Within r²SCAN, Mo diffusion by exchange with a vacancy in Hf (space group No. 194) (on Hf's site, paired with a vacancy of Hf) is found to have a Mo magnetic moment at the saddle point of 0 μB, a V_rel (saddle point) of -15.7 Å³ and a d_min(Mo-Hf) at the TS of 2.57 Å.

The solute Mo on the (111) surface of Rh (space group Fm-3m) (unreconstructed, with the B step (close-packed, with a triangular microfacet), on the vicinal (332) surface with terraces 12.3 Å wide, one Mo per 8.0 Å of step, with Mo as an adatom on the terrace, in an fcc hollow) was studied in PBEsol, where its magnetic moment on the Mo atom equals 0.0 μB.